First-principles data

With MACE-MPA-0 (machine-learned potential), we obtain for Se$_\text{N}$ in ferroelectric NaNO$_2$ (1 in 8) an energy of substitution of -0.17 eV.
Calculations on Ga$_\text{Zn}$ in Mg$_3$ZnO$_4$ (space group Pm$\bar{3}$m) (1 in 4) with PET-OMat-S+D3(BJ) (machine-learned potential) yield an energy of substitution of 1.18 eV.
With DFT (PBE), we obtain for Hg$_\text{In}$ in CoCuInSb (space group Pmn2$_1$) (1 in 8) an energy of substitution of 0.63 eV.
Calculations on Sn$_\text{As}$ in famatinite-type Cu$_3$AsSe$_4$ (1 in 4) with r2SCAN meta-GGA (remark: doubtful: it includes the strain energy of another functional's geometry) yield an energy of substitution of -1.21 eV.